Computed values

rhodium metal (Rh) (No. 225), unsupported 1.76-nm-thick nanosheet with (111) faces, made, conduction along [1-21] at 300 K, 8 atomic planes thick | PBEsol + non-self-consistent spin-orbit coupling on rescaled r2SCAN geometries (remark: not checked against measurements; the relaxation wasn't fully converged; functionals differ widely on its moments) | ballistic conductance per width 38.8 G₀/nm | ballistic conductance per cross-sectional area 1.72 ×10¹⁵ S/m² | ratio to the bulk's ballistic conductance per area 0.756 | ratio to the bulk's conductivity (at the same constant relaxation time) 0.632
β-gallium(III) oxide, Mg-for-Ga substitution, 4i site, CN = 6 (O), mean d = 2.00 Å | HSE06 hybrid DFT (remark: a lower state may be missing; the carriers may be the host's own; a charge may not be stable; the host's gap may be too narrow; not checked against measurements) | transition level above valence band (+1/0) 0.46 eV | transition level below conduction band (+1/0) 3.76 eV
CoSi2(111) (bare, Si-Co-Si termination), surface Si atom (bonded to H, 3 Co and Si; level with the adsorbate-free surface's top heavy atom) beside reacted H2 (split into 2 × H (on Co and Si)), adsorbed at an areal density of 0.91/nm² | r2SCAN ΔSCF on r2SCAN+rVV10 geometries (remark: its lab check passed, but had no case like this; other products may be lower) | core-level Si 2p3/2 binding energy (from the Fermi level, calibrated to one measured line) 98.90 eV | core-level Si 2p3/2 binding-energy shift (relative to the substrate's own line) -0.49 eV | initial-state part of the Si 2p3/2 shift (relative to the substrate's own line) -0.27 eV | final-state (screening) part of the Si 2p3/2 shift (relative to the substrate's own line) -0.22 eV
hydrogen-covered germanium (111), band of the bend of GeH bonded to three Ge (2 modes per cell) at the reacting site before the step GeH3(g) + H* → GeH4(g) (at a surface Ge atom), slab model with a cell area of 1.2 nm² | DFT (PBEsol) | harmonic wavenumber (intensity-weighted mean) 538 cm-1
B(OEt)3 adsorbed on α-cristobalite SiO2(101) with 4.9 single silanols per nm², undissociated, 0.61 molecules/nm² | ωB97M-V//r2SCAN+rVV10 (remark: the same calculation in r2SCAN+rVV10 missed its lab check) | adsorption energy (negative if bound) -1.03 eV
a-InGaZnO4 (cooling rate 3 K/ps), O atom (neighbours Ga at 1.90 Å (which has 4 O), In at 2.20 Å (7 O), In at 2.21 Å (6 O), In at 2.57 Å (6 O); 3.27 Å from the defect) at an O vacancy (charge 0; the missing O was bonded to 2 Ga and 1 Zn; nearest metals Ga at 1.4 Å, Zn at 1.4 Å, Ga at 2.1 Å, Zn at 3.5 Å and Zn at 3.6 Å) | r2SCAN ΔSCF (remark: not checked against measurements; a learned potential made the glass) | core-level O 1s binding-energy shift (relative to its element's mean in the defect-free film) -0.52 eV
SiMe2(NMe2)2 adsorbed on bare W(110), coverage 0.88 per nm², intact | r2SCAN+rVV10 (remark: at best metastable, as a reacted form is lower in r2SCAN+rVV10) | shortest bond from adsorbate N to surface W 2.38 Å | largest change in Si-N bond length on adsorption 0.088 Å | largest change in C-N bond length on adsorption 0.046 Å | largest change in Si-C bond length on adsorption -0.012 Å
amorphous In-Zn-O with In:Zn = 1:3, Zn atom (neighbours O at 1.84, 1.89 and 1.97 Å; nearest metal Zn at 2.80 Å; 2.35 Å from the defect) at an O vacancy (charge +2; the missing O was bonded to 2 In and 1 Zn; nearest metals In at 2.3 Å, Zn at 2.3 Å, In at 2.7 Å, Zn at 2.8 Å and Zn at 2.9 Å) | LAK ΔSCF on r2SCAN geometries (remark: not checked against measurements; a learned potential made the glass; without the cell's charged background, about 0.2 eV higher per unit of positive charge) | core-level Zn 2p binding-energy shift (relative to its element's mean in the defect-free film) 0.62 eV